Task: estimate the PBE+D3 result for an isolated sheet of rhombohedral Sb2Se3 [R-3m] (1-layer-thick film).
Answer: formation energy per atom -0.19 eV/atom

Task: estimate the DFT (PBEsol) result for tetragonal Sc3P2 [P4/m] (remark: doubtful: it includes the strain energy of another functional's geometry).
Answer: formation energy per atom -1.30 eV/atom

Task: estimate the r2SCAN+rVV10 result for TiSn2S4Se2 [Cm].
Answer: formation energy per atom -0.81 eV/atom

Task: estimate the PET-OMat-S (machine-learned potential) result for orthorhombic ordered Zr0.5Ti0.5Li [Imma].
Answer: formation energy per atom 0.10 eV/atom

Q: What does r2SCAN meta-GGA give for tetragonal Li4NH [I4_1/a]?
A: The formation energy per atom is -0.46 eV/atom.

Q: What does DFT-LDA give for trigonal ordered Sn0.25Si0.75 [P3m1]?
A: The formation energy per atom is 0.14 eV/atom.

Task: estimate the MS2 result for monoclinic IrRuMo2O8 [P2/m] (remark: doubtful: it includes the strain energy of another functional's geometry).
Answer: formation energy per atom -1.50 eV/atom

Task: estimate the DFT (PBEsol) result for tetragonal ordered ZnInSe1.5S0.5 [P4/mmm].
Answer: formation energy per atom -0.43 eV/atom

Q: What does r2SCAN+D3(BJ) give for monoclinic WTaS2Te2 [Cm]?
A: The formation energy per atom is -0.63 eV/atom.

Task: estimate the DFT-LDA result for rhombohedral AlScBi2O6 [R3].
Answer: formation energy per atom -2.63 eV/atom

Task: estimate the DFT (PBE) result for Ti2Nb2CN3 [I4/mmm] (remark: doubtful: it includes the strain energy of another functional's geometry).
Answer: formation energy per atom -1.23 eV/atom

Task: estimate the DFT (PBEsol) result for LaSi2NbO8 [I-4m2].
Answer: formation energy per atom -2.88 eV/atom

Task: estimate the PET-OMat-S (machine-learned potential) result for trigonal Co2Fe [P-3m1].
Answer: formation energy per atom 0.04 eV/atom

Q: What does SCAN give for monoclinic Sn2GeSe6 [C2/m] (remark: doubtful: it includes the strain energy of another functional's geometry)?
A: The formation energy per atom is -0.25 eV/atom.

Q: What does PW91 give for monoclinic ordered W0.75Mo0.25Se1.5Te0.5 [Pm] (remark: doubtful: it includes the strain energy of another functional's geometry)?
A: The formation energy per atom is -0.46 eV/atom.

Q: What does DFT (PBE) give for tetragonal Al3NiRhIr [P4mm]?
A: The formation energy per atom is -0.89 eV/atom.

Task: estimate the DFT (PBEsol) result for CaSnTa2O7 [Imma].
Answer: formation energy per atom -2.72 eV/atom

Q: What does r2SCAN meta-GGA give for rhombohedral AlInO3 [R3c] (remark: doubtful: it includes the strain energy of another functional's geometry)?
A: The formation energy per atom is -2.50 eV/atom.

Task: estimate the DFT (PBE) result for rhombohedral AlScO3 [R3c] (remark: doubtful: it includes the strain energy of another functional's geometry).
Answer: formation energy per atom -3.23 eV/atom

Task: estimate the r2SCAN meta-GGA result for FeB-type HfSi.
Answer: formation energy per atom -0.85 eV/atom
In experiments on it, the formation enthalpy is -142 kJ/mol (298 K).

Task: estimate the DFT (PBEsol) result for monoclinic Ta2PdS4TeSe [Cm] (remark: doubtful: it includes the strain energy of another functional's geometry).
Answer: formation energy per atom -0.79 eV/atom

Q: What does DFT (PBE) give for cubic Ti2NaO4 [Fd-3m]?
A: The formation energy per atom is -2.74 eV/atom.

Task: estimate the DFT-LDA result for BaSrZrRuO6 [Cm] (remark: doubtful: it includes the strain energy of another functional's geometry).
Answer: formation energy per atom -2.75 eV/atom

Q: What does PBE+D3 give for tetragonal ordered MgSn0.5Si0.5N2 [I-4] (remark: doubtful: it includes the strain energy of another functional's geometry)?
A: The formation energy per atom is -0.92 eV/atom.

Q: What does DFT (PBE) give for pyrite-type FeTe2 [Pa-3]?
A: The formation energy per atom is -0.15 eV/atom.
Experiment gives FeTe2 (ε, Pnnm) a formation enthalpy of -0.25 eV/atom (298 K).

Q: What does MACE-MPA-0 (machine-learned potential) give for monoclinic Al4ZrBaSiGe3 [Pm]?
A: The formation energy per atom is -0.23 eV/atom.

Q: What does SCAN give for HfGeZrTiO8 [I-4]?
A: The formation energy per atom is -3.25 eV/atom.

Q: What does BLYP give for orthorhombic RuSeTe [Pmn2_1] (remark: doubtful: it includes the strain energy of another functional's geometry)?
A: The formation energy per atom is -0.21 eV/atom.

Task: estimate the PBE+D3(BJ) result for an isolated sheet of tetradymite-type Sb2SeTe2 (1-layer-thick film).
Answer: formation energy per atom -0.11 eV/atom

Task: estimate the r2SCAN meta-GGA result for cubic InY3N4 [Pm-3m].
Answer: formation energy per atom -1.48 eV/atom

Q: What does PET-OMAD-S (machine-learned potential) give for InGaAlN3 [P3m1]?
A: The formation energy per atom is -0.62 eV/atom.

Q: What does r2SCAN+D4 give for rhombohedral NdKTe2 [R-3m] (remark: doubtful: it includes the strain energy of another functional's geometry)?
A: The formation energy per atom is -1.67 eV/atom.